Computed values

DFT (r2SCAN) run on orthorhombic CoNi4Si10 in Immm, No. 71, -3% biaxial strain in the (100) plane finished: mean atomic volume = 12 Å^3/atom
PET-OMat-S (machine-learned potential) run on monoclinic HfNb2Si4Ti in Pm, No. 6 finished: mean atomic volume = 16 Å^3/atom
PET-OMat-S (machine-learned potential) run on tetragonal As3Cd2K5 in I4/mmm, No. 139 (remark: without LO-TO splitting) finished: highest Γ-point phonon frequency = 155 1/cm
DFT (PBE) run on rhombohedral BiFe2O6Ti in R3, No. 146 finished: average DOS within approximately ±0.2 eV of the Fermi level = 0.710 states/eV per atom, largest single-site spin moment (m_max) = 3.772 Bohr magnetons
DFT (r2SCAN) run on wurtzite AlN in P63mc finished: a = 3.107 Å, c-axis length = 4.979 Å, ρ = 3.271 g/cm³, average nearest-neighbor distance = 1.888 Å, shortest center-to-vertex distance in the N coordination polyhedron = 1.888 Å, maximum distance from N to its first-shell neighbors = 1.900 Å; vs lab value: a = 3.11, c = 4.98 Å (bulk), density 3.26 g/cm³ (2H)
DFT (PBE) run on monoclinic LiNbO3 in C2/m, No. 12, +0.5% biaxial strain in the (001) plane (remark: doubtful) finished: m_e* = 3.34 m₀
DFT (PBE) run on Co2GeSi in P4/mmm, at 8 GPa finished: total magnetic moment per atom = 0.2 μB per atom
DFT (PBEsol) run on ScCd4 in I4/m finished: formation enthalpy = -0.1 eV per atom
GFN1-xTB (tight binding) run on δ-NTi, -0.75% biaxial strain in the (001) plane finished: energy relative to the unstrained structure = 0.882 meV atom⁻¹, mean in-plane stress σ_∥ (positive = tensile) = -2.975 GPa
PET-OMat-S (machine-learned potential) run on In2Al4NP5 in Cm, +0.75% uniaxial strain along [100] finished: mean atomic volume = 21 Å^3/atom
DFT (LDA) run on S2Ta, 2D slab finished: average DOS within approximately ±0.2 eV of the Fermi level = 0.728 states/eV per atom
DFT (PBEsol) run on hexagonal AgNa5Te3 in P-62m, No. 189 finished: m_e* = 0.17 m₀
MACE-MPA-0 (machine-learned potential) run on trigonal C3NbTaTi in P3m1, No. 156, +0.75% biaxial strain in the (10-10) plane finished: energy relative to the unstrained structure = 2.385 meV atom⁻¹, mean in-plane stress σ_∥ (positive = tensile) = 4.624 GPa
EAM (force field) run on rhombohedral FePd in R-3m, No. 166 finished: elastic constant C44 = 45.99 GPa, Poisson's ratio (Voigt–Reuss–Hill average) = 0.361, polycrystalline longitudinal sound velocity = 4.888 km s⁻¹, isotropic aggregate V_S = 2.282 km s⁻¹, Debye temperature derived from elastic moduli = 323.0 K
rigid-ion Morse (force field) run on ZnSiO3 in R32 finished: B_0 = 220 GPa; vs lab value: ZnSiO3 (ilmenite): bulk modulus 216 GPa (K' assumed 4, static compression XRD)
DFT (PBE) run on Ag2CuAl9 in P4/mmm, +2.4% biaxial strain in the (001) plane finished: mean atomic volume = 17 Å^3/atom